DFT results

PW6B95-D3(BJ)//ωB97X-D3(BJ) run on intermediate in the gas-phase formation of Ir(CH₃)F₅ and Al(CH₃)₂F from IrF₆ and Al(CH₃)₃ via ligand exchange, quartet, whose only reacting bonds are the old Ir-F and the new Al-F (remark: not checked against measurements; strong spin-orbit coupling is left out) finished: ΔH(298 K) relative to separated reactants = -235.0 kJ mol⁻¹
r2SCAN meta-GGA run on α-quartz SiO₂ in P3₂21, No. 154, H-C pair (Hᵢ–C(O)), overall spin moment 1 μB when the defect charge is 0, 0 μB when it is -1 finished: mass-weighted structural difference ΔQ = (Σ mi ΔR_i²)^½ between charge states 0 and -1 = 1.66 amu^½ Å, largest atomic displacement between the 0 and -1 charge states = 0.14 Å
LAK on r2SCAN geometries run on amorphous InGaZnO4 (cooled at 270 K/ps), Zn atom (bonded to 5 O; 3.30 Å from the defect) at an O vacancy holding one H (charge -1; as H on metal; the missing O was bonded to 1 In, 1 Ga and 2 Zn; nearest metals Ga at 1.9 Å, Zn at 2.1 Å, In at 2.3 Å, Ga at 2.4 Å and Zn at 2.5 Å) (remark: such values missed their lab check; a learned potential made the glass; metals trap two of the electrons, and in HSE06 such forms are almost never as stable as charge +1) finished: nuclear quadrupole coupling constant C_Q of ⁶⁷Zn = 25.6 MHz
ωB97M-V with measured sublimation enthalpies run on the reaction MoCl4(g) + 4 BH3(g) → Mo(s) + 4 BH2Cl(g) + 2 H2(g) (remark: this method missed its lab check) finished: reaction enthalpy at 298 K = -4.12 eV
detailed balance with unit sticking on rev-vdW-DF2 run on CH₃C(NH)NH₂ on Co(0001) (remark: this method missed its lab check on binding energies) finished: log₁₀ of the desorption rate coefficient in s⁻¹ at 200 °C = 3.1, log₁₀ of the desorption rate coefficient in s⁻¹ at 300 °C = 5.8, log₁₀ of the desorption rate coefficient in s⁻¹ at 400 °C = 7.7
PBE0-D3(BJ)//ωB97X-D3(BJ) run on the gas-phase ion-pair formation e⁻ + RhCp(C2H4)2 → Rh(C2H4)2⁺ + Cp⁻ + e⁻ (remark: not checked against measurements; a ground state's spin is unsure) finished: thermochemical threshold Eth(0 K) = 8.50 eV
r2SCAN+rVV10 run on Gd-substituted m-phase Hf₀.₅Zr₀.₅O₂ (P21/c) with a Gd cation fraction of 6.25% and a compensating O-vacancy fraction of 1.56%, polar-phase (001) in-plane lattice, ε∥ = -1%, this phase in its lowest-energy epitaxial orientation, single quasirandom Hf₁₅Zr₁₅Gd₂O₆₃ supercell (remark: not checked against measurements; 4f levels left out) finished: calculated bandgap (counting any defect levels) = 4.2 eV
RPBE ΔSCF on r2SCAN+rVV10 geometries run on bare, unpassivated (110) NiAl, surface Al atom (bonded to 6 Ni and 2 Al, and to N of the adsorbate; 0.2 Å above the adsorbate-free surface's top heavy atom) beside intact adsorbed aniline, surface coverage 1.08 nm⁻² (remark: its lab check passed, but had no case like this) finished: Al 2p3/2 core-level shift with respect to the substrate line = 0.29 eV
detailed balance with unit sticking on optB88-vdW//rev-vdW-DF2 run on HCl adsorbed on the Si-terminated (101̄1) surface of hexagonal MoSi₂ (remark: the same calculation in rev-vdW-DF2 missed its lab check on binding energies; some starts fell apart, so it may be short-lived) finished: log₁₀ of the desorption rate coefficient in s⁻¹ at 200 °C = 11.2, log₁₀ of the desorption rate coefficient in s⁻¹ at 300 °C = 11.6, log₁₀ of the desorption rate coefficient in s⁻¹ at 400 °C = 11.9
ωB97M-V without VV10//ωB97X-D3(BJ) run on gaseous GaH(OiPr), name: hydrido(isopropoxo)gallium (remark: not checked against measurements) finished: electronic contribution to the mean static polarizability = 11.6 Å^3
r2SCAN+rVV10 run on rock salt AlN with Ca on 16.7% of the cation sites and Zr on 16.7% of the cation sites, stress-free, one quasi-random Al32Ca8Zr8N48 cell finished: average QTAIM atomic charge of Al = 2.50 e, average QTAIM atomic charge of Zr = 2.35 e, average QTAIM atomic charge of Ca = 1.41 e, average QTAIM atomic charge of N = -2.29 e
r2SCAN meta-GGA run on CuAu-I ordered In₀.₅Ga₀.₅As in P4̄m2, No. 115, indium–arsenic divacancy (VIn–VAs), alloy with ordered site occupancies, energetically preferred defect structure taken separately for each charge (remark: not checked against measurements) finished: relaxation volume ΔV_rel of the +1 charge state, Fermi energy at the valence band edge = -5.2 Å^3, defect relaxation volume in charge state +1 at EF = E_CBM = 10.2 Å^3, change in formation energy per unit tensile biaxial strain in the (001) plane for charge state +1 with the Fermi level at the valence band maximum = 48 meV/%, min ∂E_form/∂ε for uniaxial stress along tetragonal [100], tension positive, minimum taken over orientations, charge state q = +1, εF = VBM = 23 meV/%, maximum strain derivative of the defect formation energy over orientations, uniaxial tension along [100] of the tetragonal cell, charge state +1, Fermi level at the VBM = 24 meV/%
RPBE ΔSCF on r2SCAN+rVV10 geometries run on TaN(100) (cubic, clean, distorted), surface Ta atom (bonded to 5 N and H, and to C of the adsorbate; 0.7 Å below the adsorbate-free surface's top heavy atom; one of 2 alike) beside intact adsorbed AlMe3, surface coverage 0.65 nm⁻² (remark: its lab check passed, but had no case like this; the thin slab distorts; the surface is metastable, as it has a lower form; the slab is probably too thin, so it may be 0.4 eV off; its calibration, in a metal, may not carry over) finished: EB(Ta 4f7/2) (EF = 0, calibrated to one experimental line) = 23.80 eV
RPBE run on isolated Mo adatom on Ru(0001) whose top layer contains Si at a fraction of 1/4 (remark: the same calculation in r2SCAN+rVV10 missed its lab check on metal adatoms; the added element's arrangement is assumed) finished: adatom adsorption energy E_ads (gas-phase atom as zero, negative if bound) = -4.547 eV
r2SCAN+rVV10 run on single Al atom on freestanding 1T-PtSe₂ monolayer with two Se vacancies at nearest sites on opposite faces (remark: not checked against measurements; leaving the opening costs more) finished: barrier to cross the sheet from its landing position = 0.88 eV
r2SCAN+rVV10 run on Ca₃Zr₂O₇ in the Ruddlesden-Popper structure, (001) film at -2% biaxial strain, space group Cmc21, the ideal Ruddlesden-Popper cell's axes a ≤ b (remark: not checked against measurements) finished: unit-cell edge length a = 3.950 Å, b-axis length = 3.950 Å, unit-cell dimension c = 20.119 Å, V/Z = 156.97 Å^3, average cation–anion–cation bond angle between linked octahedra = 144.9 degrees
HSE06 on r2SCAN geometries run on amorphous indium gallium zinc oxide with an atomic ratio of In:Ga:Zn = 1:2:1, O atom (bonded to 2 Ga and 2 Zn; to 2 Ga and 1 Zn without the defect; 2.35 Å from the defect) at an O vacancy holding one H (charge -1; as H on metal; the missing O was bonded to 3 Ga; nearest metals Ga at 1.4 Å, Zn at 2.0 Å, Ga at 2.3 Å, Zn at 3.0 Å and Ga at 3.2 Å) (remark: such values missed their lab check; a learned potential made the glass; metals trap two of the electrons, and in HSE06 such forms are almost never as stable as charge +1) finished: ¹⁷O NMR quadrupolar coupling parameter C_Q = -3.97 MHz
r2SCAN meta-GGA run on amorphous In-Ga-O with In:Ga = 1:5, Ga atom (bonded to 4 O; 3.77 Å from the defect) at interstitial H (charge -1; as a hydroxyl; nearest metals Ga at 2.4 Å, Ga at 2.7 Å, In at 2.7 Å, Ga at 2.9 Å and Ga at 3.6 Å) (remark: such values missed their lab check; a learned potential made the glass; metals trap two of the electrons, and in HSE06 such forms are almost never as stable as charge +1; includes a lasting rearrangement of the glass) finished: ⁷¹Ga C_Q = 25.6 MHz, EFG asymmetry parameter η = 0.68
r2SCAN + a Boltzmann size-effect model run on YAu₂ in I4/mmm, No. 139, Fuchs–Sondheimer p = 0, no grain-boundary scattering, averaged over orientations (remark: not checked against measurements; its bulk resistivity comes from a calculation that missed its lab check) finished: film resistivity ρ at t = 5 nm, T = 295 K = 26.0 uOhm cm, film resistivity ρ at t = 10 nm, T = 295 K = 18.9 uOhm cm, film resistivity ρ at t = 20 nm, T = 295 K = 14.9 uOhm cm, film resistivity ρ at t = 50 nm, T = 295 K = 12.4 uOhm cm
r2SCAN+rVV10 run on atomic F adsorbed on chlorinated α-Al2O3(0001), with 5.1 terminal Cl and 5.1 bridging OH per nm², coverage of 0.73 nm⁻² (remark: distant slab atoms move, so it may depend on the cell's size; at best metastable, as a reacted form is lower in r2SCAN+rVV10) finished: shortest interfacial F-Al bond, adsorbate F to substrate Al = 1.73 Å, d_min(H···F) for O-H···F hydrogen bonds donated by the surface = 1.63 Å
r2SCAN on r2SCAN+rVV10 geometries run on AlN glass, reaction Al-N + HF → Al-F + H-N of one molecule with one Al-N bond, one typical site with d(Al–N) = 1.99 Å, CN(attacked Al) = 4 N, CN(leaving N) = 4 Al, ∠Al–N–Al = 102°, 103° and 126° to this bond (remark: the same calculation in r2SCAN+rVV10 missed its lab check on reaction energies; a learned potential made the glass; other bonds change too; the search is unsure in glasses with a metal; the molecule falls apart with no barrier) finished: ΔEr with respect to the isolated gas molecule and the empty glass host (exothermic if < 0) = -0.40 eV
scalar-relativistic r2SCAN run on an isolated pair of neutral As and Lu atoms, lowest electronic state found, relative to the separate atoms (remark: not checked against measurements) finished: interatomic potential at 0.35 Å = 8151.0 eV, interatomic potential at 0.4 Å = 5503.8 eV, interatomic potential at 0.45 Å = 3854.9 eV, interatomic potential at 0.5 Å = 2772.1 eV, interatomic potential at 0.6 Å = 1481.7 eV, interatomic potential at 0.7 Å = 812.5 eV
optB88-vdW//rev-vdW-DF2 run on the reaction W((CH3)3CN)* → W* + (CH3)3CN* on W(110) (remark: the same calculation in rev-vdW-DF2 missed its lab check; a bond is so stretched that an adsorbate may be little more than its pieces; a ligand is bound by another atom than usual; the saddle has no imaginary mode on a rigid slab; the path may not begin at the reactant's pose) finished: reaction barrier measured from the adsorbed reactant = 0.77 eV
DFT (PBEsol) run on Cu in Fm-3m, step along [1-12] on the (110) surface, unreconstructed, one layer high, from the vicinal (5 3 -1) surface with terraces 4.1 Å wide, for the Cu atom with 11 neighbours within 3.03 Å finished: atomic shift from the bulk-truncated position perpendicular to the vicinal plane (positive toward the vacuum) = 0.03 Å, average bond length change relative to bulk = -0.3 %, εd − EF (occupied states only) = -2.81 eV